PW91 gives CrVO4-type PVO₄ (-1.2% [100] uniaxial strain) (remark: not the ground state) a magnetization M of 0.33 μ_B/atom.
In experiments on CrO2 (P42/mnm), the saturation moment per atom is 0.67 μB (rutile, 0 K). SCAN predicts that rutile-type CrO₂ has a magnetization M of 0.67 μ_B/atom.
GGA-PBE predicts that CdMnTe₂ in #156 (at 1.5 gigapascals) has a magnetization M of 1.25 μ_B/atom.
GGA-PBEsol gives Ni₃Ag₂Cu₃Pd₄ in #156 a magnetization M of 0.20 μ_B/atom.